Simulation summary

alpha-quartz silica, C-vacancy pair (C_Si–Va_O)
functional: r2SCAN
remark: some electrons of C_Si–v_O(-3) may be the host's own; C_Si–v_O(-3) may not be converged; some electrons of C_Si(-2) may be the host's own; the host may rearrange around C_Si(-2)
binding energy of the complex (energy released on pairing) for C_Si^{2-} + Va_O^{-} ⇌ (C_Si–Va_O)^{3-}: 1.74 eV

monoclinic hafnium oxide, La-Lu pair (La_Hf–Lu_Hf)
functional: PBE0
binding energy of the complex (energy released on pairing) for La_Hf^{-} + Lu_Hf^{-} ⇌ (La_Hf–Lu_Hf)^{2-}: -0.16 eV

ordered Hf0.5Zr0.5O2 [No. 7], Al-H pair (Al_Zr–H_i), atomically ordered alloy
functional: PBE0
binding energy of the complex (energy released on pairing) for Al_Zr^{0} + H_i^{+} ⇌ (Al_Zr–H_i)^{+}: 0.28 eV
binding energy of the complex (energy released on pairing) for Al_Zr^{-} + H_i^{+} ⇌ (Al_Zr–H_i)^{0}: 0.81 eV
binding energy of the complex (energy released on pairing) for Al_Zr^{-} + H_i^{-} ⇌ (Al_Zr–H_i)^{2-}: -0.01 eV

m-zirconia, Ca-Hf pair (Ca_Zr–Hf_Zr)
functional: HSE06
remark: the host may rearrange around Ca_Zr–Hf_Zr(0); the host may rearrange around Ca_Zr(0)
binding energy of the complex (energy released on pairing) for Ca_Zr^{0} + Hf_Zr^{0} ⇌ (Ca_Zr–Hf_Zr)^{0}: 0.00 eV

sapphire (alumina), Zn-vacancy pair (Zn_Al–Va_Al)
functional: HSE06
remark: Zn_Al–v_Al(+2) can rearrange into a lower defect; Zn_Al–v_Al can rearrange into a lower defect; v_Al(+2) can rearrange into a lower defect; the host may rearrange around v_Al(+2); v_Al can rearrange into a lower defect
binding energy of the complex (energy released on pairing) for Zn_Al^{0} + Va_Al^{2+} ⇌ (Zn_Al–Va_Al)^{2+}: 0.09 eV

diamond cubic silicon [No. 227], N-C pair (N_Si–C_i)
functional: HSE06
binding energy of the complex (energy released on pairing) for Fermi energy at the valence band edge: 2.97 eV
binding energy of the complex (energy released on pairing) for Fermi energy at mid-gap: 3.33 eV
binding energy of the complex (energy released on pairing) for Fermi energy at the conduction band edge: 3.15 eV
binding energy of the complex (energy released on pairing) for neutral defects: 3.33 eV

4H-SiC [P63mc], Mg on Si's site next to P on Si's site
functional: r2SCAN
binding energy of the complex (energy released on pairing) for Mg_Si^{0} + P_Si^{+} ⇌ (Mg_Si–P_Si)^{+}: 0.25 eV
binding energy of the complex (energy released on pairing) for Mg_Si^{-} + P_Si^{+} ⇌ (Mg_Si–P_Si)^{0}: 0.62 eV
binding energy of the complex (energy released on pairing) for Mg_Si^{2-} + P_Si^{+} ⇌ (Mg_Si–P_Si)^{-}: 0.99 eV

wurtzite GaN [P63mc], Ca on Ga's site next to Mg on Ga's site
functional: r2SCAN
binding energy of the complex (energy released on pairing) for Ca_Ga^{0} + Mg_Ga^{-} ⇌ (Ca_Ga–Mg_Ga)^{-}: 0.15 eV
binding energy of the complex (energy released on pairing) for Ca_Ga^{-} + Mg_Ga^{-} ⇌ (Ca_Ga–Mg_Ga)^{2-}: -0.51 eV

beta-Ga2O3 [C2/m], In on Ga's site next to Zr on Ga's site
functional: HSE06
binding energy of the complex (energy released on pairing) for Fermi level at the host's own trapped hole's level: 0.00 eV
binding energy of the complex (energy released on pairing) for Fermi energy at mid-gap: 0.00 eV
binding energy of the complex (energy released on pairing) for Fermi energy at the conduction band edge: 0.00 eV
binding energy of the complex (energy released on pairing) for neutral defects: 0.00 eV